Calculated properties

FeCoGe4 [Cmmm] | r2SCAN meta-GGA | bare Drude plasma energy 2.74 eV | unscreened plasma energy (minimum over polarisation directions) 2.17 eV | first (lowest) plasmon energy 17.96 eV | percentage of solar radiation absorbed by an opaque slab 56 % | daylight transmittance of a 10 nm film 24 % | width of the hyperbolic region 0.10 eV
BaAg4Sn6 [P-6m2] | r2SCAN meta-GGA | bare Drude plasma energy 4.56 eV | unscreened plasma energy (minimum over polarisation directions) 4.45 eV | first (lowest) plasmon energy 11.45 eV | plasmonic quality factor −ε_1/ε_2 at 633 nm 0.86 | percentage of solar radiation absorbed by an opaque slab 24 % | daylight transmittance of a 10 nm film 21 %
TiW6Cr [P4/mmm] | r2SCAN meta-GGA | bare Drude plasma energy 5.96 eV | first (lowest) plasmon energy 15.84 eV | plasmonic quality factor −ε_1/ε_2 at 633 nm 0.06 | percentage of solar radiation absorbed by an opaque slab 37 % | daylight transmittance of a 10 nm film 17 % | width of the hyperbolic region 0.00 eV
Sc4Mg3Zr [P4/mmm] | r2SCAN meta-GGA | bare Drude plasma energy 3.10 eV | unscreened plasma energy (minimum over polarisation directions) 1.84 eV | first (lowest) plasmon energy 12.87 eV | plasmonic quality factor −ε_1/ε_2 at 633 nm 0.35 | percentage of solar radiation absorbed by an opaque slab 39 % | daylight transmittance of a 10 nm film 31 %
Gd2Be2GeSi [P-6m2] | r2SCAN meta-GGA | bare Drude plasma energy 3.75 eV | unscreened plasma energy (minimum over polarisation directions) 3.27 eV | first (lowest) plasmon energy 15.74 eV | percentage of solar radiation absorbed by an opaque slab 54 % | daylight transmittance of a 10 nm film 27 % | width of the hyperbolic region 0.00 eV
CaHf4Pd5 [P4/mmm] | r2SCAN meta-GGA | bare Drude plasma energy 4.58 eV | unscreened plasma energy (minimum over polarisation directions) 3.52 eV | first (lowest) plasmon energy 11.66 eV | plasmonic quality factor −ε_1/ε_2 at 633 nm 0.79 | percentage of solar radiation absorbed by an opaque slab 37 % | daylight transmittance of a 10 nm film 51 %
Cu10Si3 [P63/m] | r2SCAN meta-GGA | bare Drude plasma energy 6.07 eV | first (lowest) plasmon energy 15.89 eV | plasmonic quality factor −ε_1/ε_2 at 633 nm 0.20 | percentage of solar radiation absorbed by an opaque slab 35 % | daylight transmittance of a 10 nm film 22 % | width of the hyperbolic region 0.00 eV
Cu15Zn4Ge [P4/mmm] | r2SCAN meta-GGA | bare Drude plasma energy 7.60 eV | unscreened plasma energy (minimum over polarisation directions) 7.17 eV | first (lowest) plasmon energy 12.56 eV | plasmonic quality factor −ε_1/ε_2 at 633 nm 2.3 | percentage of solar radiation absorbed by an opaque slab 19 % | daylight transmittance of a 10 nm film 43 %
BaZn6Ge2 [P4/mmm] | r2SCAN meta-GGA | bare Drude plasma energy 4.96 eV | first (lowest) plasmon energy 12.37 eV | percentage of solar radiation absorbed by an opaque slab 38 % | daylight transmittance of a 10 nm film 14 % | width of the hyperbolic region 0.00 eV | average imaginary part of the interband relative permittivity (800–2500 nm) 34
Sc2PdIn [P4/mmm] | r2SCAN meta-GGA | bare Drude plasma energy 4.41 eV | unscreened plasma energy (minimum over polarisation directions) 3.92 eV | first (lowest) plasmon energy 12.17 eV | plasmonic quality factor −ε_1/ε_2 at 633 nm 0.07 | percentage of solar radiation absorbed by an opaque slab 46 % | daylight transmittance of a 10 nm film 35 %
Nb4Ir5Al [P4/mmm] | r2SCAN meta-GGA | bare Drude plasma energy 6.67 eV | unscreened plasma energy (minimum over polarisation directions) 5.54 eV | percentage of solar radiation absorbed by an opaque slab 39 % | daylight transmittance of a 10 nm film 15 % | width of the hyperbolic region 0.00 eV | average imaginary part of the interband relative permittivity (800–2500 nm) 20
Pt5ZnBi [P4/mmm] | r2SCAN meta-GGA | bare Drude plasma energy 4.28 eV | first (lowest) plasmon energy 22.50 eV | plasmonic quality factor −ε_1/ε_2 at 633 nm 0.31 | percentage of solar radiation absorbed by an opaque slab 32 % | daylight transmittance of a 10 nm film 14 % | width of the hyperbolic region 0.00 eV
La2Ni4BiSb3 [P-4m2] | r2SCAN meta-GGA | bare Drude plasma energy 3.51 eV | unscreened plasma energy (minimum over polarisation directions) 2.95 eV | first (lowest) plasmon energy 14.55 eV | percentage of solar radiation absorbed by an opaque slab 47 % | daylight transmittance of a 10 nm film 30 % | width of the hyperbolic region 0.00 eV
Ti3In [Pm-3m] | r2SCAN meta-GGA | bare Drude plasma energy 3.02 eV | first (lowest) plasmon energy 14.77 eV | plasmonic quality factor −ε_1/ε_2 at 633 nm 0.27 | percentage of solar radiation absorbed by an opaque slab 44 % | daylight transmittance of a 10 nm film 26 % | average imaginary part of the interband relative permittivity (800–2500 nm) 29
Ca8NiAu2 [C2/m] | r2SCAN meta-GGA | bare Drude plasma energy 2.54 eV | unscreened plasma energy (minimum over polarisation directions) 2.16 eV | first (lowest) plasmon energy 4.11 eV | optical transparency window width ΔE above the plasmon 0.00 eV | plasmonic quality factor −ε_1/ε_2 at 633 nm 0.96 | percentage of solar radiation absorbed by an opaque slab 33 %
La4Ga2Ge5 [P2/m] | r2SCAN meta-GGA | bare Drude plasma energy 2.94 eV | unscreened plasma energy (minimum over polarisation directions) 2.34 eV | first (lowest) plasmon energy 13.53 eV | plasmonic quality factor −ε_1/ε_2 at 633 nm 0.01 | percentage of solar radiation absorbed by an opaque slab 46 % | daylight transmittance of a 10 nm film 27 %
Ru2MoSi [P4/mmm] | r2SCAN meta-GGA | bare Drude plasma energy 6.31 eV | unscreened plasma energy (minimum over polarisation directions) 4.21 eV | percentage of solar radiation absorbed by an opaque slab 40 % | daylight transmittance of a 10 nm film 12 % | width of the hyperbolic region 0.00 eV | average imaginary part of the interband relative permittivity (800–2500 nm) 19
TaRuSi [Pnma] | r2SCAN meta-GGA | bare Drude plasma energy 3.19 eV | unscreened plasma energy (minimum over polarisation directions) 2.59 eV | first (lowest) plasmon energy 22.64 eV | percentage of solar radiation absorbed by an opaque slab 45 % | daylight transmittance of a 10 nm film 18 % | width of the hyperbolic region 0.00 eV
YPtZnGe2 [I-4m2] | r2SCAN meta-GGA | bare Drude plasma energy 4.32 eV | unscreened plasma energy (minimum over polarisation directions) 3.77 eV | first (lowest) plasmon energy 16.01 eV | interband absorption onset energy 0.47 eV | percentage of solar radiation absorbed by an opaque slab 45 % | daylight transmittance of a 10 nm film 26 %
Hf2Pt9Ag [P4/mmm] | r2SCAN meta-GGA | bare Drude plasma energy 4.40 eV | unscreened plasma energy (minimum over polarisation directions) 3.77 eV | percentage of solar radiation absorbed by an opaque slab 40 % | daylight transmittance of a 10 nm film 11 % | width of the hyperbolic region 0.00 eV | average imaginary part of the interband relative permittivity (800–2500 nm) 28
Sr2Ca4As3F2 [I4/mmm] | r2SCAN meta-GGA | bare Drude plasma energy 1.91 eV | unscreened plasma energy (minimum over polarisation directions) 0.37 eV | first (lowest) plasmon energy 0.87 eV | optical transparency window width ΔE above the plasmon 0.04 eV | percentage of solar radiation absorbed by an opaque slab 75 % | daylight transmittance of a 10 nm film 76 %
NdRu4B4 [I41/acd] | r2SCAN meta-GGA | bare Drude plasma energy 2.31 eV | unscreened plasma energy (minimum over polarisation directions) 1.64 eV | first (lowest) plasmon energy 19.74 eV | percentage of solar radiation absorbed by an opaque slab 44 % | daylight transmittance of a 10 nm film 17 % | width of the hyperbolic region 0.00 eV
SnBiP2 [R-3m] | r2SCAN meta-GGA | bare Drude plasma energy 6.84 eV | unscreened plasma energy (minimum over polarisation directions) 6.63 eV | first (lowest) plasmon energy 16.70 eV | interband absorption onset energy 0.49 eV | plasmonic quality factor −ε_1/ε_2 at 633 nm 0.54 | percentage of solar radiation absorbed by an opaque slab 24 %
YbIrIn5 [P4/mmm] | r2SCAN meta-GGA | bare Drude plasma energy 4.45 eV | unscreened plasma energy (minimum over polarisation directions) 4.09 eV | first (lowest) plasmon energy 12.39 eV | plasmonic quality factor −ε_1/ε_2 at 633 nm 0.25 | percentage of solar radiation absorbed by an opaque slab 38 % | daylight transmittance of a 10 nm film 21 %